Simulation summary

r2SCAN run on potassium beryllium phosphate (Pna21, No. 33), at 300 K finished: median group velocity vg of the heat carriers = 2.5 km s⁻¹
r2SCAN run on Mg4P6N12Se (I-43m, No. 217), at 300 K finished: median group velocity vg of the heat carriers = 4.4 km s⁻¹
r2SCAN run on alpha-BiB3O6 (C2), at 300 K finished: median vg of heat-carrying phonons along the direction of lowest κ = 1.6 km s⁻¹
r2SCAN run on moganite-type aluminum phosphate, at 300 K finished: median vg of heat-carrying phonons along the direction of lowest κ = 2.0 km s⁻¹, median relaxation time of heat-carrying phonons along the lowest-κ direction = 14 ps
r²SCAN+U run on SrMo3O6(PO4)2 (P21/m), at 600 K finished: median vg of heat-carrying phonons along the direction of lowest κ = 2.0 km s⁻¹, median relaxation time of heat-carrying phonons along the lowest-κ direction = 4.8 ps
r2SCAN run on Cs2PtTeO6 (P-3m1, No. 164), at 300 K finished: median vg of heat-carrying phonons along the direction of lowest κ = 1.2 km s⁻¹, median relaxation time of heat-carrying phonons along the lowest-κ direction = 4.4 ps
r2SCAN run on RbZn(HSeO3)2Cl (P2/c), at 300 K finished: median vg of heat-carrying phonons along the direction of lowest κ = 1.1 km s⁻¹, median relaxation time of heat-carrying phonons along the lowest-κ direction = 8.7 ps